Simulation summary

bare (100) face of TiN, reaction MoO2Cl2 → MoO2Cl* + Cl* at a full inhibitor layer of acetylacetone (enol) (bound by Hacac → C5H7O2* + ½ H2; 3.4 per nm²), at a gas pressure of 10 Pa, in a 1.78 nm² simulation cell; transition-state theory on optB88-vdW//r2SCAN+rVV10 (remark: not checked against measurements; with estimated vibrations); log10 kr (reverse reaction, kr in s⁻¹) at 400 °C: 3.2